Q: What does rVV10 give for BiIn2SbTe6 in Cm, no. 8 (+2.25% shear strain between [100] and [010])?
A: The energy relative to the unstrained cell is 0.354 meV/atom and the shear stress is 0.156 GPa.

Q: What does r²SCAN+rVV10 give for SnSb2S2Te2 in R3m (+1.6% uniaxial strain along [1-100])?
A: The energy relative to the unstrained cell is 1.096 meV/atom and the uniaxial stress, positive in tension is 0.645 GPa.

Task: estimate the GGA-PBEsol result for Pb6CdSe7 in I4/mmm, no. 139 (+1% biaxial strain in the (110) plane, other dimensions held).
Answer: energy relative to the unstrained cell 2.396 meV/atom and mean in-plane stress, positive in tension 1.348 GPa

Task: estimate the GGA-PBEsol result for PbCdSe2 in R-3m, no. 166 (-1% uniaxial strain along [0001]).
Answer: energy relative to the unstrained cell 0.425 meV/atom and uniaxial stress, positive in tension -0.513 GPa

Task: estimate the r²SCAN result for CsI2 in C2/m, no. 12 (+4.5% shear strain between [010] and [100]).
Answer: energy relative to the unstrained cell 0.837 meV/atom and shear stress 0.107 GPa

Task: estimate the MACE-MPA-0 (machine-learned potential) result for KAg2SbSe4 in I-42m, no. 121 (+1% biaxial strain in the (100) plane, other dimensions held).
Answer: energy relative to the unstrained cell 0.880 meV/atom and mean in-plane stress, positive in tension 0.470 GPa

Q: What does r²SCAN give for Ga2SSe2 in Imm2, no. 44 (-1% biaxial strain in the (001) plane)?
A: The energy relative to the unstrained cell is 1.362 meV/atom and the mean in-plane stress, positive in tension is -0.839 GPa.

Q: What does GGA-PBEsol give for Na2SiSeO6 in R3, no. 146 (+2.25% biaxial strain in the (11-20) plane)?
A: The energy relative to the unstrained cell is 6.424 meV/atom and the mean in-plane stress, positive in tension is 4.113 GPa.

Task: estimate the GGA-PBEsol result for Al3P2As in I-4m2, no. 119 (+1% biaxial strain in the (110) plane).
Answer: energy relative to the unstrained cell 1.504 meV/atom and mean in-plane stress, positive in tension 1.153 GPa

Q: What does r²SCAN give for lime (calcium oxide) (-0.8% uniaxial strain along [110])?
A: The energy relative to the unstrained cell is 0.549 meV/atom and the uniaxial stress, positive in tension is -1.604 GPa.

Task: estimate the GGA-PBEsol result for ordered In0.5Al0.5N in Pmc21, no. 26 (-0.8% biaxial strain in the (010) plane).
Answer: energy relative to the unstrained cell 1.594 meV/atom and mean in-plane stress, positive in tension -2.456 GPa

Q: What does GGA-PBEsol give for ordered Sn0.25Si0.75 in P-4m2, no. 115 (-3% uniaxial strain along [100])?
A: The energy relative to the unstrained cell is 8.516 meV/atom and the uniaxial stress, positive in tension is -3.665 GPa.

Task: estimate the r²SCAN+D3(BJ)-ATM result for Ag2ZnSiS4 in I-4, no. 82 (+1.6% uniaxial strain along [110]).
Answer: energy relative to the unstrained cell 0.984 meV/atom and uniaxial stress, positive in tension 0.958 GPa

Task: estimate the r²SCAN result for Al2SiS in I-42d, no. 122 (+1% uniaxial strain along [100]).
Answer: energy relative to the unstrained cell 0.431 meV/atom and uniaxial stress, positive in tension 0.665 GPa

Q: What does GGA-PBEsol give for Pb2Sn2S3Se in R-3m, no. 166 (-4.5% uniaxial strain along [0001], other dimensions held)?
A: The energy relative to the unstrained cell is 13.90 meV/atom and the uniaxial stress, positive in tension is -3.964 GPa.

Q: What does r²SCAN give for Y2SiMoO8 in I-4, no. 82 (+1.2% biaxial strain in the (001) plane)?
A: The energy relative to the unstrained cell is 3.408 meV/atom and the mean in-plane stress, positive in tension is 3.846 GPa.

Task: estimate the r²SCAN+SOC result for eta-AuSn4 in Ccce, no. 68 (-1.6% biaxial strain in the (010) plane) (remark: doubtful).
Answer: energy relative to the unstrained cell 4.161 meV/atom

Q: What does MS1 give for LaYTl2S4 in P2/m, no. 10 (+0.8% biaxial strain in the (001) plane)?
A: The energy relative to the unstrained cell is 0.837 meV/atom and the mean in-plane stress, positive in tension is 0.689 GPa.

Q: What does GFN1-xTB (tight binding) give for GeSiC in Imm2, no. 44 (+3% uniaxial strain along [100])?
A: The energy relative to the unstrained cell is 7.862 meV/atom and the uniaxial stress, positive in tension is 5.547 GPa.

Task: estimate the GGA-PBEsol result for Al3BP3As in Pmm2, no. 25 (+1% biaxial strain in the (001) plane).
Answer: energy relative to the unstrained cell 1.666 meV/atom and mean in-plane stress, positive in tension 1.450 GPa

Q: What does LDA give for SnGeSi4 in I-4m2, no. 119 (-0.75% biaxial strain in the (001) plane)?
A: The energy relative to the unstrained cell is 1.181 meV/atom and the mean in-plane stress, positive in tension is -1.102 GPa.

Task: estimate the SevenNet-l3i5 (machine-learned potential) result for ordered Sn0.25Si0.25Ge0.5 in R3m, no. 160 (+3% biaxial strain in the (0001) plane).
Answer: energy relative to the unstrained cell 14.57 meV/atom and mean in-plane stress, positive in tension 2.953 GPa

Q: What does LDA give for Cd2Si2PSbAs2 in C2, no. 5 (+1% uniaxial strain along [010])?
A: The energy relative to the unstrained cell is 0.474 meV/atom and the uniaxial stress, positive in tension is 0.658 GPa.

Task: estimate the MACE-MPA-0 (machine-learned potential) result for LaAu2Zn2 in I4/mmm, no. 139 (+0.5% uniaxial strain along [001]).
Answer: energy relative to the unstrained cell 0.048 meV/atom and uniaxial stress, positive in tension 0.150 GPa

Task: estimate the EAM (force field) result for Zr2Fe2Al in Immm (-1.5% uniaxial strain along [100]).
Answer: energy relative to the unstrained cell 0.924 meV/atom and uniaxial stress, positive in tension -1.129 GPa

Q: What does r²SCAN+D3(BJ) give for gallium(II) sulfide in R-3m, no. 166 (-0.5% uniaxial strain along [0001])?
A: The energy relative to the unstrained cell is 0.150 meV/atom and the uniaxial stress, positive in tension is -0.252 GPa.

Task: estimate the r²SCAN result for VPbO2 in R-3m (+3% uniaxial strain along [1-100], other dimensions held) (remark: doubtful).
Answer: energy relative to the unstrained cell -10.67 meV/atom

Q: What does PET-OMat-S (machine-learned potential) give for molybdenum diphosphide in C2/m, no. 12 (-1.5% biaxial strain in the (001) plane)?
A: The energy relative to the unstrained cell is 6.393 meV/atom and the mean in-plane stress, positive in tension is -4.609 GPa.

Q: What does PET-MAD-S 1.6+D3(BJ) (machine-learned potential) give for GaBP2 in R3m (-1.5% uniaxial strain along [1-100])?
A: The energy relative to the unstrained cell is 2.159 meV/atom and the uniaxial stress, positive in tension is -2.991 GPa.

Q: What does CHGNet 0.3.0 (machine-learned potential) give for Cs2NaRhF6 in Fm-3m (+1.5% biaxial strain in the (001) plane)?
A: The energy relative to the unstrained cell is 1.010 meV/atom and the mean in-plane stress, positive in tension is 0.598 GPa.

Q: What does rigid-ion Morse (force field) give for rutile SnO2 in P42/mnm (+1.5% biaxial strain in the (100) plane)?
A: The energy relative to the unstrained cell is 5.310 meV/atom and the mean in-plane stress, positive in tension is 4.688 GPa.

Q: What does r²SCAN+rVV10 give for silver plumbite in C2/c, no. 15 (+2.4% biaxial strain in the (010) plane)?
A: The energy relative to the unstrained cell is 5.548 meV/atom and the mean in-plane stress, positive in tension is 2.151 GPa.